DFT results

## Cd₃HgZnTe₅ (cadmium mercury zinc telluride) [Cm]
DFT-PBE results
hole mass (harmonic mean over directions): 0.122 m_e

## Sn₂NBr, ultrathin sheet, in-plane uniaxial ε = -0.8%, ⊥ shortest lattice translation
PET-OMAD-S+D3(BJ) (machine-learned potential) results
energy relative to the unstrained cell: 0.138 meV/atom
uniaxial stress, positive in tension: -0.319 N/m

## Cs2LiInCl6 [R-3m]
DFT-PBEsol results
hole mass (harmonic mean over directions): 1.560 m_e

## CdHg₅Te₆ (cadmium mercury telluride) [P31m]
MACE-MPA-0 (machine-learned potential) results
lowest optical phonon at the zone centre (negative if imaginary): 22.82 cm⁻¹

## Mn₆RuPtN₂ (manganese ruthenium platinum nitride) [P4/mmm]
DFT-PBE results
remark: doubtful
volume: 11.7 Å³ per atom

## ordered Sn₀.₂₅Si₀.₇₅O₂ [C2/m]
DFT-PBEsol results
mean electron effective mass: 0.37 electron masses

## PbSiGe₂ [R3m]
PET-MAD-S 1.6 (machine-learned potential) results
bulk modulus: 55 GPa

## Sb₂Te₃ [Pnma]
PBE+D3(BJ) results
remark: doubtful
hole mass (harmonic mean over directions): 1.345 m_e
measured: Sb2Te3 (R-3m): hole mass = 0.34 m_e (300 K)

## CuSeO4 [Cmcm]
PBE+U results
net magnetic moment: 0.17 μB per atom

## WSe2, sheet
DFT-PBEsol results
electron affinity: 3.47 eV

## FeCoPd₂B₂ (iron cobalt palladium boride) [Fmm2]
DFT-PBEsol results
volume: 10.2 Å³ per atom

## Hf₂Ni₃Si₄ (hafnium nickel silicide) [Cmce], under biaxial strain of +1% in the (001) plane
DFT-PBEsol results
volume: 13.3 Å³ per atom

## Na2TaNbO6 [R3], +1% biaxial strain in the (0001) plane
DFT-PBEsol results
calculated smallest direct gap: 2.529 eV

## Si2CO6 [C222]
r2SCAN+rVV10 results
mean electron effective mass: 0.53 electron masses

## In3N2Sb [I-4m2]
WC results
density of states within about 0.2 eV of the Fermi level: 0.273 states/eV per atom

## Pb₂TiHfO₆ (lead titanium hafnium oxide) [Amm2], at 3 GPa
DFT-PBEsol results
calculated smallest direct gap: 2.250 eV

## CdZnSn2O6 [R3]
MACE-MPA-0+D3(BJ) (machine-learned potential) results
formation energy: -1.70 eV per atom

## ordered Hf₀.₂₅Zr₀.₇₅O₂ [Pmm2], biaxially strained by -3% in the (001) plane, cell otherwise fixed
DFT-PBEsol results
mean distance to the nearest neighbour: 2.046 Å
shortest distance from O to its first shell of neighbours: 2.037 Å
longest distance from O to its first shell of neighbours: 2.593 Å

## Ba₂Sr₂Mn₃O₁₀ (barium strontium manganese oxide) [I4/mmm]
PBE+U results
volume: 13.1 Å³ per atom

## W₃TaGeSi₇ [Cm], uniaxial strain ∥ [010]: +3%
DFT-r2SCAN results
remark: doubtful: the average over energy may be far from the value at the Fermi level itself, and can even change the other way
density of states within about 0.4 eV of the Fermi level: 0.191 states/eV per atom

## Hf₂N₂S [P3̄m1]
DFT-PBE results
remark: without LO-TO splitting
highest zone-center phonon frequency: 605 cm⁻¹

## Pr₃CdC (praseodymium cadmium carbide) [Pm3̄m]
SevenNet-l3i5 (machine-learned potential) results
shear modulus (Hill average): 30.38 GPa
Young's modulus (Hill average): 79.80 GPa
elastic constant C11: 129.6 GPa
elastic constant C12: 42.04 GPa
elastic constant C44: 23.70 GPa
Poisson's ratio (Hill average): 0.313

## SnCa₆GeO₂ [I4/mmm]
DFT-PBEsol results
lattice constant a: 6.681 Å
lattice constant c: 9.472 Å
density: 3.643 g/cm³
mean distance to the nearest neighbour: 2.559 Å

## MgSiNSb [P3m1]
RPBE results
bulk modulus: 53 GPa